r²SCAN run on LaYPd4 (Cmcm) finished: Pd 4d orbital occupancy per atom = 9.3, occupied Pd 4d band centre relative to EF = -3.21 eV